Calculated properties

r²SCAN predicts that InPt6W [P4/mmm] has a lattice constant a of 3.965 Å and a cell parameter along the c axis of 8.019 Å.
r²SCAN predicts that La2Rh2In3 [C2/m] has a lattice constant a of 10.31 Å, a b lattice parameter of 4.506 Å, a cell parameter along the c axis of 7.671 Å and a lattice parameter β (conventional cell) of 112.9 deg.
r²SCAN predicts that C2CoSc [P4/nmm] has a lattice constant a of 3.339 Å, a cell parameter along the c axis of 7.173 Å, a density ρ of 5.313 g/cm^3, a mean nearest-neighbor separation of 1.754 Å and a min. internuclear distance of 1.412 Å. Experimentally, it has a = 3.334, c = 7.292 Å (PbFCl-type or UCoC2-type structure).
r²SCAN predicts that Ge_C in C3N4OZr8 [R-3m] (1 out of 6) has a lattice constant a of 6.631 Å, a cell parameter along the c axis of 16.23 Å, an avg. dopant–NN distance (6 neighbors) of 2.497 Å and a relative change in volume per atom of 3.536 %.
r²SCAN predicts that La3NiAl5 [P-62m] has a lattice constant a of 7.243 Å and a cell parameter along the c axis of 4.540 Å.
GGA-PBEsol gives Mn substituting for Y in fergusonite YNbO4 [C2/c] (1 in 4) a lattice constant a of 6.839 Å, a b lattice parameter of 10.91 Å, a cell parameter along the c axis of 4.987 Å, an avg. dopant–NN distance (8 neighbors) of 2.361 Å and a relative change in volume per atom of -2.187 %.
r²SCAN gives W_Cr in CrKLiO4 [I-4] (1 out of 4) a lattice constant a of 5.563 Å, a cell parameter along the c axis of 8.051 Å, an avg. dopant–NN distance (4 neighbors) of 1.778 Å and a relative change in volume per atom of 2.368 %.
r²SCAN predicts that Y6Cu18ZnGa11 [R32] has a lattice constant a of 9.080 Å and a cell parameter along the c axis of 23.62 Å.
r²SCAN gives Ta [P6_3/mmc] a lattice constant a of 5.447 Å and a cell parameter along the c axis of 8.663 Å.
r²SCAN predicts that Mn_Cu in orthorhombic Cu2GeSe3 (1 out of 10) has a lattice constant a of 4.081 Å, a b lattice parameter of 11.74 Å, a cell parameter along the c axis of 5.499 Å, an avg. dopant–NN distance (4 neighbors) of 2.523 Å and a relative change in volume per atom of 1.781 %.
r2SCAN+D3(BJ) predicts that Bi_Se (site 1 of 2) in HfS6Se2Zr3 [Cm] (25% Bi-doped) has a lattice constant a of 25.36 Å, a b lattice parameter of 3.661 Å, a cell parameter along the c axis of 6.383 Å, an avg. dopant–NN distance (3 neighbors) of 3.034 Å and a relative change in volume per atom of 2.057 %.
r²SCAN gives K_Na in AgF6Na [R-3] (1 out of 4) a lattice constant a of 5.172 Å, a cell parameter along the c axis of 14.70 Å, an avg. dopant–NN distance (6 neighbors) of 2.615 Å and a relative change in volume per atom of 4.656 %.